Computed values

We ran HSE06 on r2SCAN geometries on an O atom (bonded to 2 Ga and 1 Zn; 3.25 Å from the defect) at an O vacancy holding one H (charge +1; as H on metal; the missing O was bonded to 2 Ga and 1 Zn; nearest metals Ga at 1.6 Å, Zn at 2.6 Å, Ga at 2.7 Å, Ga at 2.9 Å and Ga at 3.1 Å) in amorphous phase of In-Ga-Zn-O with 1:2:1 cation stoichiometry (remark: such values missed their lab check; a learned potential made the glass) and found that its NQCC C_Q for ¹⁷O is 5.65 MHz.
We ran HSE06 on r2SCAN geometries on an O atom (bonded to 4 In; 3.11 Å from the defect) at interstitial H (charge -1; as H on metal; nearest metals In at 1.9 Å, In at 2.0 Å, In at 2.8 Å, In at 3.0 Å and In at 3.3 Å) in In2O3 (amorphous) (remark: such values missed their lab check; a learned potential made the glass; usually not the lowest form at this charge) and found that its NQCC C_Q for ¹⁷O is -2.27 MHz.